Simulation summary

a free-standing (001) film of 6 cation layers cut from monoclinic (P21/c) ZrO2, 2×1 cell, bare, doped with 1 Hf for Zr per 54 Å² cell, dopants in the outermost cation layer; one-shot HSE06 on r²SCAN+rVV10 orbitals and geometries (remark: the same calculation in r2SCAN+rVV10 missed its lab check); segregation energy from the film's middle (negative if favorable) 0.043 eV per Hf